Calculated properties

According to DFT (LDA), the (100) surface of orthorhombic NiSi (space group Pnma, No. 62) (7.8-Å-thick slab) has an electronic density of states near the Fermi level (within about 0.2 eV) of 0.567 states/eV per atom.
At the rev-vdW-DF2 level, a 2D sheet of TaMoS4 (space group Cm, No. 8) (layer count 1) shows an electronic density of states near the Fermi level (within about 0.2 eV) of 0.464 states/eV per atom.
According to DFT (LDA), the (11-20) surface of MoN (space group P63/mmc, No. 194) (5.7-Å-thick slab) has an electronic density of states near the Fermi level (within about 0.2 eV) of 0.599 states/eV per atom.
According to DFT-PBE, the (010) surface of LiZrNbCu (space group Pmm2) (15.2 Å film) has an electronic density of states near the Fermi level (within about 0.2 eV) of 0.920 states/eV per atom.